First-principles data

With LC-ωPBE + transition-state theory with a kT/h prefactor, we obtain for an unsaturated bond on a Si atom bonded to three other Si atoms, close to the interface of SiO2 on Si(001), model 3 (0.8 Å into the Si from interface 2, total charge 0, reaction: Si• + HF → Si-F + H) (remark: one path at one site in one model; the released atom ends up bonded, not free; not checked against measurements) a log10 of the zero-point-corrected forward rate per second (at 125 °C) of -1.2 and a log10 of the zero-point-corrected forward rate per second (at 400 °C) of 4.8. Calculations on an O vacancy near the interface of nitrided SiO2 on the polar faces of 4H-SiC (5.6 Å into the amorphous SiO2 from interface 1, the Si face, (0001), of 4H-SiC against nitrided SiO2, total charge 0, reaction: Si-Si + HF → Si-F + H-Si) with HSE06 + transition-state theory with a kT/h prefactor (remark: one path at one site in one model; an end point may not be fully relaxed; may include a change elsewhere in the stack; more than one step, with one saddle converged; not checked against measurements) yield a log10 of the zero-point-corrected forward rate per second (at 125 °C) of -4.8, a log10 of the zero-point-corrected forward rate per second (at 400 °C) of 2.7, a log10 of the zero-point-corrected reverse rate per second (at 125 °C) of -37.9 and a log10 of the zero-point-corrected reverse rate per second (at 400 °C) of -16.9.